Computed values

With PBEsol on HSE06 geometries, we obtain for the model's 12 Si atoms bonded to three O and one N in the amorphous SiO2 in a stack of nitrogen-containing SiO₂ on the (001) surface of silicon (remark: atoms' shifts narrowly missed their lab check; one small model of the interface; the frozen core made Si's shifts 12% too large in test molecules; includes this model's interface dipole) an avg. initial-state Si 2p CLS vs. mean BE of interior Si of 1.47 eV, a minimum initial-state Si 2p core-level shift relative to the mean line inside the Si of 1.23 eV and an initial-state Si 2p binding energy shift (maximum value, zero at the mean line inside the Si) of 1.71 eV.